Formula, Space group, System, Theory, Remark, Result
Mo2RhNi, Pmmm, "neutral Ni vacancy, 32-atom cell", DFT (PBEsol), -, "near-Fermi-level density of states (DOS, window half-width ≈ 0.4 eV) 0.780 states/eV per atom"
CaMg2Pd9, P4/mmm, "Pb substituting for Mg, 1 in 4", SCAN, -, "near-Fermi-level density of states (DOS, window half-width ≈ 0.4 eV) 0.762 states/eV per atom"
LaRu2SiP, Fmm2, -, DFT (PBEsol), -, "near-Fermi-level density of states (DOS, window half-width ≈ 0.4 eV) 0.429 states/eV per atom"
B2 PdCu, "Pm-3m, #221", -, PBEsol+SOC, "doubtful: the average over energy may be far from the value at the Fermi level itself, and can even change the other way", "near-Fermi-level density of states (DOS, window half-width ≈ 0.4 eV) 1.150 states/eV per atom"
cubic ScTiIrCo, "F-43m, #216", -, DFT (PBEsol), -, "near-Fermi-level density of states (DOS, window half-width ≈ 0.4 eV) 0.673 states/eV per atom; DOS spin polarization near E_F 19.82 %; highest spin magnetic moment among all atomic sites 1.003 μ_B"
hexagonal SrAu3Ag2, "P6/mmm, #191", "neutral Sr-site vacancy, 36-atom cell", DFT (PBEsol), doubtful, "near-Fermi-level density of states (DOS, window half-width ≈ 0.4 eV) 0.328 states/eV per atom"
cubic PtCu3, "Pm-3m, #221", "Ca dopant on a Pt site, 1 in 8", r2SCAN meta-GGA, -, "near-Fermi-level density of states (DOS, window half-width ≈ 0.4 eV) 0.339 states/eV per atom"
hexagonal Hf3Ti2Ge3, "P63/mcm, #193", "Ga dopant on a Ge site, 1 in 12", r2SCAN meta-GGA, -, "near-Fermi-level density of states (DOS, window half-width ≈ 0.4 eV) 0.515 states/eV per atom"
orthorhombic AgCu5, "Cmmm, #65", -, HISS, -, "near-Fermi-level density of states (DOS, window half-width ≈ 0.4 eV) 0.219 states/eV per atom"
hexagonal Nb7C3N4, "P-6m2, #187", -, WC, -, "near-Fermi-level density of states (DOS, window half-width ≈ 0.4 eV) 0.462 states/eV per atom"
cubic HfMn4Al, "F-43m, #216", -, vdW-DF2, -, "near-Fermi-level density of states (DOS, window half-width ≈ 0.4 eV) 1.175 states/eV per atom; DOS spin polarization near E_F 28.83 %; highest spin magnetic moment among all atomic sites 0.537 μ_B"
monoclinic WP4, "C2/c, #15", -, DFT (PBEsol), -, "near-Fermi-level density of states (DOS, window half-width ≈ 0.4 eV) 0.149 states/eV per atom"
monoclinic Nb5Mo7Pt2Al2, "Pm, #6", "neutral Mo antisite on the Al site (next to 7 Mo and 5 Nb), 32-atom cell", DFT (PBEsol), -, "near-Fermi-level density of states (DOS, window half-width ≈ 0.4 eV) 0.871 states/eV per atom"
Ti5V8, R-3m, "neutral Ti vacancy (12-fold site), 52-atom cell", DFT (PBEsol), -, "near-Fermi-level density of states (DOS, window half-width ≈ 0.4 eV) 1.623 states/eV per atom"
Ti5Si3, P63/mcm, -, WC, -, "near-Fermi-level density of states (DOS, window half-width ≈ 0.4 eV) 0.724 states/eV per atom"
MgPd2Cu, I4/mmm, "Cd substituting for Pd (site 1 of 2), 1 in 16", BEEF-vdW, -, "near-Fermi-level density of states (DOS, window half-width ≈ 0.4 eV) 0.272 states/eV per atom"